formula; system; theory; remark; result
hydroxylated hexagonal La2O3(0001) surface with 10.0 OH/nm²; band of the Mo-O stretch of O bonded to Mo (one mode per cell) at the reacting site after the step O-H* + MoO2Cl2 → O-MoO2Cl* + HCl, cell area 1.2 nm²; rev-vdW-DF2; "not checked against measurements; one of several forms of this termination; the product may have lower forms"; per-cell infrared absorption intensity for light polarized normal to the surface 35 km/mol
Si(111), with one OH on each top Si atom; band of the Si-O stretch of OH bonded to Si (one mode per cell), 1.2 nm² cell; rev-vdW-DF2; "not checked against measurements; an idealized termination"; per-cell infrared absorption intensity for light polarized normal to the surface 300 km/mol
bare Cu(111); band of the umbrella of CH3 bonded to C (one mode per cell) at the reacting site after the step EtSH → SEt* + H* (EtSH dissociates at a bond to H), 0.9 nm² cell; rev-vdW-DF2; "not checked against measurements; the product may have lower forms"; per-cell infrared absorption intensity for light polarized normal to the surface 0.0 km/mol
a-SiO2 (4.1 OH/nm²); "band of the Si-O stretch of OH bonded to Si (mixed with the motion of the slab's own bonds; one mode per cell) at the reacting site before the step O-H* + O-Hf(OMe)3* → (O)2Hf(OMe)2* + MeOH (earlier: Hf(OMe)4 monomer binds at O-H and loses OMe as MeOH), cell area 1.5 nm²"; r²SCAN+rVV10; "not checked against measurements; one small patch, and a learned potential made the glass"; per-cell infrared absorption intensity for light polarized normal to the surface 60 km/mol
bare Rh(111); band of the antisymmetric deformation of CH3 bonded to Al and Rh (one mode per cell) at the reacting site after the step AlMe3 → AlMe2* + Me*, 1.0 nm² cell; PBEsol; "not checked against measurements; the product may have lower forms"; per-cell infrared absorption intensity for light polarized normal to the surface 0.0 km/mol
clean (0001) surface of ruthenium; band of the symmetric N-C stretch of CH3 bonded to N (one mode per cell) at the reacting site before the step NMe2* → MeN=CH2* + H* (earlier: NMe2 is adsorbed alone), cell area 1.0 nm²; PBEsol; not checked against measurements; per-cell infrared absorption intensity for light polarized normal to the surface 3.8 km/mol
β-Si3N4(0001) with 6.0 NH2 and 6.0 NH per nm²; "band of the bend of NH bonded to two Si (mixed with the antisymmetric Si-N stretch of NH bonded to two Si; the 2nd highest in wavenumber of 3 such; one mode per cell) at the reacting site after the step N-H* + B2H6 → N-B2H5* + H2, 1.5 nm² cell"; rev-vdW-DF2; "not checked against measurements; the product may have lower forms"; per-cell infrared absorption intensity for light polarized normal to the surface 11 km/mol
a-InGaZnO4 (6.9 OH/nm²); band of the Si-O stretch of O bonded to Ga and Si (one mode per cell) at the reacting site after the step O-SiH2(NHtBu)* + H2O → O-SiH2(OH)* + tBuNH2 (earlier: SiH2(NHtBu)2 binds at O-H and loses NHtBu as tBuNH2), cell area 1.2 nm²; rev-vdW-DF2; "not checked against measurements; one small patch, and a learned potential made the glass; the product may have lower forms"; per-cell infrared absorption intensity for light polarized normal to the surface 1.4 km/mol
AlN(10-10), with one NH2 on each top Al and one H on each top N; "band of the Mo-O stretch of O bonded to Mo (mixed with the twist of NH2 bonded to Al and Mo; bend of NH bonded to three Al; the lower in wavenumber of 2 such; one mode per cell) at the reacting site after the step N-H* + MoO2Cl2 → N-MoO2Cl* + HCl, 0.9 nm² cell"; r²SCAN+rVV10; "not checked against measurements; the product may have lower forms"; per-cell infrared absorption intensity for light polarized normal to the surface 30 km/mol
otherwise H-terminated Ge(110); "band of the twist of SiH2 bonded to Ge and Si (mixed with the rock of SiH3 bonded to Si; one mode per cell) at the reacting site after the step Si2H6(g) → Si2H5* + H* (at two bonded surface atoms (bare Ge and bare Ge)), cell area 1.4 nm²"; r²SCAN+rVV10; "not checked against measurements; the product may have lower forms"; per-cell infrared absorption intensity for light polarized normal to the surface 0.9 km/mol
OH-terminated α-Al2O3(0001) with 15.3 bridging OH nm⁻²; band of the symmetric C-H stretch of CH3 bonded to C (one mode per cell) at the reacting site after the step O-H* + Si(nPr)Cl3 → O-Si(nPr)Cl2* + HCl, cell area 1.4 nm²; PBEsol; "not checked against measurements; the product may have lower forms; rough, from few k-points"; IR intensity per cell summed over both in-plane directions 26 km/mol
bare anatase TiO2(101); band of the Mo-O stretch of O bonded to Mo and two Ti (one mode per cell) at the reacting site before the step MoO2Cl* → MoO2* + Cl* (earlier: MoO2Cl2 dissociates at its bond to Cl), cell area 1.2 nm²; PBEsol; not checked against measurements; per-cell infrared absorption intensity for light polarized normal to the surface 58 km/mol
bare Ir(111); "band of the rock of CH3 bonded to Al and Ir (the lower in wavenumber of 2 such; one mode per cell) at the reacting site before the step Cl* + AlMe2* → AlMe2Cl (earlier: AlMe2Cl monomer dissociates at its bond to Cl), 1.0 nm² cell"; r²SCAN+rVV10; not checked against measurements; per-cell infrared absorption intensity for light polarized normal to the surface 11 km/mol
Si0.5Ge0.5(100), with OH on each dimer's Si and H on its Ge, on alternate sides of the row; "band of the rock of CH3 bonded to N (the 2nd highest in wavenumber of 3 such; 3 modes per cell) at the reacting site after the step O-H* + Hf(NMe2)4 → O-Hf(NMe2)3* + HNMe2, cell area 1.2 nm²"; rev-vdW-DF2; "not checked against measurements; one random arrangement of the alloy; the product may have lower forms"; per-cell infrared absorption intensity for light polarized normal to the surface 4.6 km/mol
hydroxylated monoclinic HfO2(-111), with 2.3 terminal OH and 2.3 bridging OH per nm²; band of the O-H stretch of OH bonded to Hf (one mode per cell) at the reacting site before the step O-H* + SiCl4 → O-SiCl3* + HCl, 1.3 nm² cell; PBEsol; "not checked against measurements; rough, from few k-points"; IR intensity per cell summed over both in-plane directions 9.9 km/mol
hydroxylated m-ZrO2(-111) (4.5 μ-OH per nm²); band of the O-H stretch of weakly hydrogen-bonded OH bonded to Zr (one mode per cell) at the reacting site after the step O-HfCl3* + H2O → O-HfCl2(OH)* + HCl (earlier: HfCl4 binds at O-H and loses Cl as HCl), cell area 1.3 nm²; PBEsol; "not checked against measurements; the product may have lower forms; rough, from few k-points"; IR intensity per cell summed over both in-plane directions 96 km/mol
clean (110) surface of molybdenum; "band of the antisymmetric deformation of CH3 bonded to three Mo (the higher in wavenumber of 2 such; one mode per cell) at the reacting site after the step GaMe3 → GaMe2* + Me*, cell area 1.1 nm²"; r²SCAN+rVV10; "not checked against measurements; the product may have lower forms"; per-cell infrared absorption intensity for light polarized normal to the surface 0.0 km/mol